Computed values

Y2NiPd [Pmc2_1, no. 26]
functional: r²SCAN
intensity reflection coefficient at 450 nm: 50 %
intensity reflection coefficient at 550 nm: 54 %
intensity reflection coefficient at 633 nm: 55 %
intensity reflection coefficient at 650 nm: 55 %